* trigonal WVS3Se (P3m1): HSEsol max. atomic spin moment m$_s$ 1.099 μB
* Cs$_2$BaMnBr$_6$ (P$\bar{3}$m1, trigonal), cell parameters taken from Cs$_2$SrMnBr$_6$: MGGAC max. atomic spin moment m$_s$ 4.581 μB
* LiSrCuCl$_3$F$_3$ (P1, triclinic): r2SCAN+D4 (remark: not the ground state) max. atomic spin moment m$_s$ 1.008 μB
* Ba2V3O9 (P21), +2.25% uniaxial strain along [001], other dimensions held: HSEsol max. atomic spin moment m$_s$ 0.773 μB